[HSE06] TiCoNi2Si2 (P21/m), neutral Ni vacancy (4-fold site), 24-atom cell: electronic DOS in a window of about ±0.4 eV centered on the Fermi energy = 0.403 states/eV per atom